Computed values

## K4PI (R-3m)
r2SCAN meta-GGA results
remark: without LO-TO splitting
highest phonon wavenumber at q = 0 (without LO–TO splitting): 220 1/cm